First-principles data

a-In-Zn-O (cation ratio In:Zn = 1:3), Zn atom (neighbours O at 1.97, 1.97 and 2.07 Å; H at 1.61 Å; nearest metal Zn at 2.63 Å; 1.61 Å from the defect) at interstitial H (charge -1; as H on metal; nearest metals Zn at 1.6 Å, Zn at 1.7 Å, In at 2.7 Å, Zn at 2.7 Å and In at 2.8 Å) by HSE06 on r²SCAN geometries (remark: such values missed their lab check; a learned potential made the glass; usually not the lowest form at this charge) → nuclear quadrupole coupling constant C_Q of ⁶⁷Zn 17.3 MHz, η (EFG) 0.26
amorphous-phase InGaZnO4, Zn atom (bonded to 3 O; to 4 O without the defect; 2.56 Å from the defect) at an O vacancy (charge 0; the missing O was bonded to 2 In and 1 Zn; nearest metals In at 1.7 Å, In at 2.0 Å, Zn at 2.6 Å, Ga at 3.4 Å and Ga at 3.7 Å) by r2SCAN (remark: such values missed their lab check; a learned potential made the glass) → nuclear quadrupole coupling constant C_Q of ⁶⁷Zn 51.5 MHz, η (EFG) 0.33
a-In–Ga–Zn–O with cation ratio In:Ga:Zn = 1:1:4, Zn atom (bonded to 5 O; 3.82 Å from the defect) at an O vacancy (charge 0; the missing O was bonded to 2 Ga and 1 Zn; nearest metals Ga at 1.4 Å, Ga at 1.6 Å, Zn at 1.7 Å, Ga at 3.1 Å and Ga at 3.5 Å) by HSE06 on r²SCAN geometries (remark: such values missed their lab check; a learned potential made the glass) → nuclear quadrupole coupling constant C_Q of ⁶⁷Zn 29.7 MHz
a-In–Ga–Zn–O with cation ratio In:Ga:Zn = 2:1:1, Zn atom (bonded to 3 O and 1 H; to 4 O without the defect; 1.78 Å from the defect) at an O vacancy holding one H (charge +1; as H on metal; the missing O was bonded to 2 Ga and 1 Zn; nearest metals Ga at 1.9 Å, Zn at 1.9 Å, Ga at 2.4 Å, Ga at 2.4 Å and Ga at 3.4 Å) by HSE06 on r²SCAN geometries (remark: such values missed their lab check; a learned potential made the glass; the sign means little, as η is near 1) → nuclear quadrupole coupling constant C_Q of ⁶⁷Zn -17.7 MHz
a-In–Ga–Zn–O with cation ratio In:Ga:Zn = 2:1:3, Zn atom (bonded to 4 O at 1.91 to 2.00 Å), sample 1, generated by quenching, no defect introduced by r²SCAN with semicore states (remark: such values missed their lab check; a learned potential made the glass) → nuclear quadrupole coupling constant C_Q of ⁶⁷Zn -9.8 MHz
a-In–Ga–Zn–O with cation ratio In:Ga:Zn = 1:2:1, Zn atom (bonded to 4 O at 1.90 to 2.08 Å), sample 4, generated by quenching, no defect introduced by LAK on r²SCAN geometries (remark: such values missed their lab check; a learned potential made the glass) → nuclear quadrupole coupling constant C_Q of ⁶⁷Zn -24.2 MHz
a-In–Ga–Zn–O with cation ratio In:Ga:Zn = 5:1:6, Zn atom (bonded to 4 O; to 5 O without the defect; 2.39 Å from the defect) at an O vacancy (charge +2; the missing O was bonded to 2 In and 2 Zn; nearest metals Zn at 2.0 Å, Zn at 2.4 Å, In at 2.4 Å, In at 2.7 Å and Zn at 3.0 Å) by LAK on r²SCAN geometries (remark: such values missed their lab check; a learned potential made the glass) → nuclear quadrupole coupling constant C_Q of ⁶⁷Zn 47.7 MHz
a-In-Zn-O (cation ratio In:Zn = 1:5), Zn atom (bonded to 4 O; to 5 O without the defect; 2.39 Å from the defect) at an O vacancy (charge 0; the missing O was bonded to 4 Zn; nearest metals Zn at 1.5 Å, Zn at 1.8 Å, Zn at 2.0 Å, Zn at 2.4 Å and Zn at 3.2 Å) by HSE06 on r²SCAN geometries (remark: such values missed their lab check; a learned potential made the glass) → nuclear quadrupole coupling constant C_Q of ⁶⁷Zn -19.2 MHz